## amorphous SiCN:H with a hydrogen content of 39 at.% (simulation cell Si₃₆N₂₂C₂₈H₅₄), reaction Si-C + HCl → Si-Cl + H-C of one molecule with one Si-C bond, for a single bond of 1.87 Å chosen as representative, the attacked Si having 1 N and 3 C nearest neighbours and the leaving C having 2 H and 2 Si at 105°, 113° and 117° to the bond, molecule adjacent prior to reaction
r2SCAN+rVV10 results
remark: the glass is a bond-switching model
distance from the attacked Si to the leaving C: 1.87 Å
distance from the attacked Si to the molecule's Cl: 5.47 Å
distance from the molecule's Cl to the transferred H: 1.29 Å
distance from the leaving C to the transferred H: 4.55 Å